TiHf2VO8 (C222), +1% biaxial strain in the (100) plane; PBEsol; atomic volume: 12.5 Å^3/atom